Calculated properties

Crystal, Space group, Functional, Remark, Energy of formation [eV per atom], experiment
Sr2MgMoO6, I4/m, LDA, doubtful: it includes the strain energy of another functional's geometry, -3.0, -
FeAu2Ni, P4/mmm, MACE-MPA-0 (machine-learned potential), not the ground state, 0.1, -
CoCuIn, P3m1, SevenNet-l3i5 (machine-learned potential), -, 0.1, -
SnCdO2, P4mm, LDA, doubtful: it includes the strain energy of another functional's geometry, -1.3, -
beta1-Ni3Si, -, PW91, -, -0.5, "formation enthalpy = -35.5 kcal/mol (β', cubic)"
Zr2TiMoSe8, P2/m, LDA, doubtful: it includes the strain energy of another functional's geometry, -1.0, -
PbSnO3, Amm2, r2SCAN+rVV10, doubtful: it includes the strain energy of another functional's geometry, -1.7, -
Mn4O3F5, Imm2, PBE+U, -, -2.5, -